DFT results

Crystal	Symmetry	System	Theory	Result
Ba$_2$CoO$_3$	Immm	-	r²SCAN	average volume per atom 16.8 Å³ per atom
Be2Cd3STe4	Imm2	at 6 GPa	r²SCAN	average volume per atom 24.9 Å³ per atom
HgIn2Te2Se2	P2	-	r2SCAN+D3(BJ)	m$_e$* 0.11 m0
CaYGe2	Amm2	-	r²SCAN	dimensionless electron–phonon coupling λ$_{el}$-ph 0.492; 300 K electron mean free path 4.576 nm